Formula; Space group; Functional; Remark; Result
CaNi4S4O4; C2/m; PBEsol; -; "mean bond length at the O site for 3-fold coordination 1.882 Å; mean bond length at the S site for 3-fold coordination 2.228 Å"
SrCu₃S₃O; Pm; r2SCAN; doubtful; mean bond length at the O site for 3-fold coordination 2.010 Å
CaBi₂O₄; C2/m; r2SCAN; -; mean bond length at the O site for 3-fold coordination 2.279 Å